Within DFT-PBEsol, NiFr2HF3 [Fmm2] is found to have a mean electron effective mass of 2.32 m_e.